First-principles data

* rutile GeO2 (P42/mnm), Cr on Ge's site, charge +1, spin 1/2, about D2h symmetry, nucleus: Ge with 6 O at 1.86 to 1.90 Å, 2.89 Å from the atom with the most spin, mean of 2 alike: r2SCAN on HSE06 geometries (remark: the isotropic part lacks core polarization) isotropic hyperfine coupling A_iso of the ⁷³Ge nucleus -29.7 MHz, uniaxial part (A∥ − A_iso)/2 of the Ge-73 hyperfine tensor -0.79 MHz
* germanium, monovacancy next to substitutional Ga, at the measured lattice, charge -2, spin 1/2, about Cs symmetry, nucleus: Ge with 4 Ge at 2.45 to 2.47 Å, 4.3 Å from the atom with the most spin, mean of 2 alike: DD-PBE0 on HSE06 geometries (remark: probably depends on the cell's size; sensitive to the k-mesh; the isotropic part lacks core polarization) isotropic hyperfine coupling A_iso of the ⁷³Ge nucleus -5.53 MHz, uniaxial part (A∥ − A_iso)/2 of the Ge-73 hyperfine tensor -1.88 MHz